DFT results

Q: What does DFT (PBEsol) give for M-type yttrium tantalate?
A: The largest normal-mode wavenumber at the simulation cell's Brillouin-zone center is 804.9 cm⁻¹.

Q: What does DFT (PBEsol) give for ordered ScAs$_{0.5}$P$_{0.5}$ (P4/mmm)?
A: The largest normal-mode wavenumber at the simulation cell's Brillouin-zone center is 295.8 cm⁻¹ and the enthalpy of mixing ΔH$_{mix}$ from the Fm$\bar{3}$m end members ScAs and ScP is 11.58 meV atom⁻¹.

Q: What does DFT (PBEsol) give for rock salt zinc oxide (Fm$\bar{3}$m)?
A: The largest normal-mode wavenumber at the simulation cell's Brillouin-zone center is 454.6 cm⁻¹.

Task: estimate the SevenNet-0 (machine-learned potential) result for chalcopyrite magnesium silicon arsenide.
Answer: largest normal-mode wavenumber at the simulation cell's Brillouin-zone center 354.8 cm⁻¹

Q: What does r2SCAN meta-GGA give for ordered Sn$_{0.25}$Ge$_{0.75}$O$_{2}$ (C2)?
A: The largest normal-mode wavenumber at the simulation cell's Brillouin-zone center is 938.5 cm⁻¹.

Q: What does DFT (PBEsol) give for TiGeO$_{4}$ (P6$_{3}$mc)?
A: The largest normal-mode wavenumber at the simulation cell's Brillouin-zone center is 1029 cm⁻¹.

Task: estimate the GFN1-xTB (tight binding) result for AgI (Fm-3m).
Answer: largest normal-mode wavenumber at the simulation cell's Brillouin-zone center 117.5 cm⁻¹

Q: What does PET-OMat-S (machine-learned potential) give for K2Na2AsCl (Pmn21)?
A: The largest normal-mode wavenumber at the simulation cell's Brillouin-zone center is 186.7 cm⁻¹.

Task: estimate the SevenNet-0+D3(BJ) (machine-learned potential) result for Rb$_{4}$AlGa$_{3}$O$_{8}$ (P$\bar{4}$m2).
Answer: largest normal-mode wavenumber at the simulation cell's Brillouin-zone center 931.6 cm⁻¹

Task: estimate the DFT (PBEsol) result for Cd$_{3}$Hg$_{3}$S$_{3}$TeSe$_{2}$ (P31m).
Answer: largest normal-mode wavenumber at the simulation cell's Brillouin-zone center 262.3 cm⁻¹ and enthalpy of mixing ΔH$_{mix}$ from the P3m1 end members CdHgSTe and CdHgSSe -0.956 meV atom⁻¹

Q: What does DFT (PBEsol) give for AcOBr (actinium oxybromide) (P4/nmm)?
A: The largest normal-mode wavenumber at the simulation cell's Brillouin-zone center is 474.9 cm⁻¹.

Task: estimate the SevenNet-0 (machine-learned potential) result for Sn$_{3}$Si$_{2}$GeO$_{12}$ (P2).
Answer: largest normal-mode wavenumber at the simulation cell's Brillouin-zone center 1051 cm⁻¹

Q: What does PET-OMat-S (machine-learned potential) give for rock salt tin monosulfide (Fm$\bar{3}$m)?
A: The largest normal-mode wavenumber at the simulation cell's Brillouin-zone center is 108.5 cm⁻¹.

Q: What does DFT (PBEsol) give for K2PdF6 (Fm-3m)?
A: The largest normal-mode wavenumber at the simulation cell's Brillouin-zone center is 599.9 cm⁻¹.

Q: What does MACE-MPA-0 (machine-learned potential) give for ZrTaNbMo3C6 (Pm)?
A: The largest normal-mode wavenumber at the simulation cell's Brillouin-zone center is 666.2 cm⁻¹.

Task: estimate the PET-OMat-S (machine-learned potential) result for ScCoSi (Fmmm).
Answer: largest normal-mode wavenumber at the simulation cell's Brillouin-zone center 356.2 cm⁻¹